First-principles data

Na5Cd4ReO10 (space group C2/m), (151) surface by r2SCAN+rVV10 -> surface energy σ 0.73 J/m^2
TcNbTi₂(331) surface (space group No. 225) by r2SCAN -> surface energy σ 2.21 J/m^2
orthorhombic ZnSiN2 (space group Pna21), (110) surface by r2SCAN (remark: may be polar) -> surface energy σ 2.33 J/m^2
RuZr₃O(010) surface (space group No. 63) by r2SCAN -> surface energy σ 1.43 J/m^2
Ga₂Be₄Ge₃SiN₁₀(10-2) surface (space group No. 4) by r2SCAN -> surface energy σ 1.49 J/m^2
RuO₂(001) surface (space group No. 60) by r2SCAN -> surface energy σ 1.46 J/m^2
Cs₄Sb₂IBrCl₁₀(110) surface (space group No. 99) by r2SCAN -> surface energy σ 0.17 J/m^2
Mn₄SiTe₂(001) surface (space group No. 139) by r2SCAN+rVV10 -> surface energy σ 0.16 J/m^2
Al₃Ni₂Y(21-31) surface (space group No. 191), without spin polarization by r2SCAN -> surface energy σ 1.78 J/m^2
ZnFe₄V₂Si(100) surface (space group No. 123) by r2SCAN -> surface energy σ 2.31 J/m^2
CuY₃Te₅(100) surface (space group No. 8), same orientation, cut at a different position by r2SCAN (remark: perhaps lowered by a distortion) -> surface energy σ 0.36 J/m^2
CdTe(111) surface (space group No. 205) by r2SCAN+rVV10 -> surface energy σ 0.39 J/m^2
Th₃La₂(001) surface (space group No. 139) by r2SCAN+rVV10 -> surface energy σ 0.79 J/m^2
Ti₂Hf₂C₃(31-1) surface (space group No. 12) by r2SCAN -> surface energy σ 1.99 J/m^2
ZrScS₂(10-11) surface (space group No. 194) by r2SCAN+rVV10 -> surface energy σ 1.52 J/m^2
Sn₄In₂NiLu₂(130) surface (space group No. 65), without spin polarization by r2SCAN -> surface energy σ 0.88 J/m^2